Simulation summary

DFT (r2SCAN) gives cubic Al2COSc6 (space group Fm-3m) a mean Bader atomic volume of scandium of 12.2 Å³, a mean Bader atomic volume of aluminum of 36.0 Å³, a mean Bader atomic volume of carbon of 16.9 Å³ and a mean Bader atomic volume of oxygen of 12.4 Å³. DFT (r2SCAN) gives tetragonal Na2O6TiW (space group P4mm) a mean Bader atomic volume of sodium of 8.5 Å³, a mean Bader atomic volume of titanium of 6.9 Å³, a mean Bader atomic volume of tungsten of 8.6 Å³ and a mean Bader atomic volume of oxygen of 14.0 Å³. DFT (r2SCAN) gives rhombohedral Cr8Cu3S16Sn (space group R3m) a mean Bader atomic volume of copper of 13.9 Å³, a mean Bader atomic volume of chromium of 9.6 Å³, a mean Bader atomic volume of tin of 18.4 Å³ and a mean Bader atomic volume of sulfur of 22.5 Å³. DFT (r2SCAN) predicts that orthorhombic NPtTi2 (space group Cmcm) has a mean Bader atomic volume of titanium of 9.1 Å³, a mean Bader atomic volume of platinum of 21.1 Å³ and a mean Bader atomic volume of nitrogen of 11.1 Å³. r2SCAN+rVV10 predicts that C4H12CuN2O6 (space group C2/c) has a mean Bader atomic volume of nitrogen of 14.4 Å³, a mean Bader atomic volume of hydrogen of 3.7 Å³, a mean Bader atomic volume of copper of 10.0 Å³, a mean Bader atomic volume of carbon of 6.0 Å³ and a mean Bader atomic volume of oxygen of 14.8 Å³. r2SCAN+U+rVV10 gives MgMn3I8 (space group R-3m) a mean Bader atomic volume of magnesium of 6.5 Å³, a mean Bader atomic volume of manganese of 13.5 Å³ and a mean Bader atomic volume of iodine of 45.1 Å³. r2SCAN+rVV10 predicts that monoclinic GdH2NO5 (space group P2_1) has a mean Bader atomic volume of gadolinium of 13.9 Å³, a mean Bader atomic volume of nitrogen of 5.2 Å³, a mean Bader atomic volume of hydrogen of 2.1 Å³ and a mean Bader atomic volume of oxygen of 13.0 Å³. DFT (r2SCAN) gives BaSrSn (space group Pnma) a mean Bader atomic volume of barium of 34.8 Å³, a mean Bader atomic volume of strontium of 24.2 Å³ and a mean Bader atomic volume of tin of 65.6 Å³. r2SCAN+rVV10 gives La2NIBr2 (space group C2/m) a mean Bader atomic volume of lanthanum of 21.5 Å³, a mean Bader atomic volume of nitrogen of 19.0 Å³, a mean Bader atomic volume of iodine of 47.9 Å³ and a mean Bader atomic volume of bromine of 34.6 Å³. DFT (r2SCAN) predicts that tetragonal Ag4HfZr (space group P4/mmm) has a mean Bader atomic volume of hafnium of 15.2 Å³, a mean Bader atomic volume of zirconium of 15.6 Å³ and a mean Bader atomic volume of silver of 20.3 Å³. r2SCAN+rVV10 predicts that orthorhombic Br5Li2Pd (space group Cmcm) has a mean Bader atomic volume of lithium of 3.9 Å³, a mean Bader atomic volume of palladium of 15.2 Å³ and a mean Bader atomic volume of bromine of 35.7 Å³. r2SCAN+rVV10 gives rhombohedral As2Cs2Na2Zn (space group R-3m) a mean Bader atomic volume of cesium of 40.8 Å³, a mean Bader atomic volume of sodium of 13.1 Å³, a mean Bader atomic volume of zinc of 34.7 Å³ and a mean Bader atomic volume of arsenic of 51.6 Å³. DFT (r2SCAN) gives CsCl-type CoSc a mean Bader atomic volume of scandium of 10.7 Å³ and a mean Bader atomic volume of cobalt of 20.2 Å³. r2SCAN+rVV10 predicts that monoclinic C2H11N2O4P (space group P2_1/c) has a mean Bader atomic volume of carbon of 7.8 Å³, a mean Bader atomic volume of hydrogen of 3.7 Å³, a mean Bader atomic volume of phosphorus of 2.9 Å³, a mean Bader atomic volume of oxygen of 17.4 Å³ and a mean Bader atomic volume of nitrogen of 13.2 Å³. r2SCAN+U predicts that triclinic Cr2MgO8P2 (space group P-1) has a mean Bader atomic volume of magnesium of 5.2 Å³, a mean Bader atomic volume of chromium of 11.2 Å³, a mean Bader atomic volume of phosphorus of 2.8 Å³ and a mean Bader atomic volume of oxygen of 14.7 Å³. DFT (r2SCAN) gives triclinic RhS10Ti5 (space group P-1) a mean Bader atomic volume of rhodium of 14.5 Å³, a mean Bader atomic volume of titanium of 8.8 Å³ and a mean Bader atomic volume of sulfur of 23.0 Å³. DFT (r2SCAN) predicts that orthorhombic CuGa5La6 (space group Cmmm) has a mean Bader atomic volume of lanthanum of 24.8 Å³, a mean Bader atomic volume of copper of 24.7 Å³ and a mean Bader atomic volume of gallium of 29.2 Å³. DFT (r2SCAN) predicts that trigonal Cu3Pd4Zn2 (space group P-3m1) has a mean Bader atomic volume of palladium of 16.0 Å³, a mean Bader atomic volume of copper of 11.5 Å³ and a mean Bader atomic volume of zinc of 10.9 Å³. DFT (r2SCAN) predicts that trigonal Mg3Ni2Rh (space group P-3m1) has a mean Bader atomic volume of magnesium of 5.2 Å³, a mean Bader atomic volume of nickel of 20.8 Å³ and a mean Bader atomic volume of rhodium of 26.6 Å³. DFT (r2SCAN) gives cubic AlMgNi2 (space group Fm-3m) a mean Bader atomic volume of magnesium of 4.9 Å³, a mean Bader atomic volume of nickel of 18.6 Å³ and a mean Bader atomic volume of aluminum of 8.1 Å³. DFT (r2SCAN) predicts that monoclinic Ag3K4O6 (space group C2/m) has a mean Bader atomic volume of potassium of 20.5 Å³, a mean Bader atomic volume of silver of 19.6 Å³ and a mean Bader atomic volume of oxygen of 16.7 Å³. DFT (r2SCAN) gives monoclinic As4Ni4V3 (space group Pm) a mean Bader atomic volume of vanadium of 10.5 Å³, a mean Bader atomic volume of nickel of 12.1 Å³ and a mean Bader atomic volume of arsenic of 18.5 Å³. r2SCAN+rVV10 gives monoclinic Cl4F2OsTl2 (space group C2/m) a mean Bader atomic volume of thallium of 28.6 Å³, a mean Bader atomic volume of osmium of 12.9 Å³, a mean Bader atomic volume of chlorine of 25.8 Å³ and a mean Bader atomic volume of fluorine of 14.7 Å³. DFT (r2SCAN) predicts that hexagonal B6CrHf2 (space group P6/mmm) has a mean Bader atomic volume of hafnium of 11.2 Å³, a mean Bader atomic volume of chromium of 9.5 Å³ and a mean Bader atomic volume of boron of 8.7 Å³. DFT (r2SCAN) predicts that orthorhombic Ge3La3Rh2 (space group Cmcm) has a mean Bader atomic volume of lanthanum of 23.1 Å³, a mean Bader atomic volume of rhodium of 22.5 Å³ and a mean Bader atomic volume of germanium of 23.3 Å³. DFT (r2SCAN) gives tetragonal TeZr3 (space group P4_2/n) a mean Bader atomic volume of zirconium of 20.6 Å³ and a mean Bader atomic volume of tellurium of 29.7 Å³. DFT (r2SCAN) predicts that tetragonal Hf5Te4 (space group I4/m) has a mean Bader atomic volume of hafnium of 17.4 Å³ and a mean Bader atomic volume of tellurium of 32.7 Å³. r2SCAN+rVV10 gives tetragonal AuBi4Pt3Sr2 (space group P-4m2) a mean Bader atomic volume of strontium of 20.6 Å³, a mean Bader atomic volume of platinum of 28.1 Å³, a mean Bader atomic volume of gold of 26.1 Å³ and a mean Bader atomic volume of bismuth of 26.6 Å³. DFT (r2SCAN) predicts that tetragonal LaSSe (space group I4/mmm) has a mean Bader atomic volume of lanthanum of 20.3 Å³, a mean Bader atomic volume of selenium of 24.6 Å³ and a mean Bader atomic volume of sulfur of 27.7 Å³. DFT (r2SCAN) predicts that orthorhombic C4FeYb2 (space group Ibam) has a mean Bader atomic volume of ytterbium of 14.0 Å³, a mean Bader atomic volume of iron of 11.8 Å³ and a mean Bader atomic volume of carbon of 12.6 Å³. DFT (r2SCAN) predicts that Sr2Ni3PdGe4 (space group P-4m2) has a mean Bader atomic volume of strontium of 17.2 Å³, a mean Bader atomic volume of nickel of 15.7 Å³, a mean Bader atomic volume of palladium of 19.9 Å³ and a mean Bader atomic volume of germanium of 19.2 Å³. DFT (r2SCAN) gives orthorhombic B6FeLu2 (space group Pbam) a mean Bader atomic volume of lutetium of 11.7 Å³, a mean Bader atomic volume of iron of 10.2 Å³ and a mean Bader atomic volume of boron of 8.9 Å³.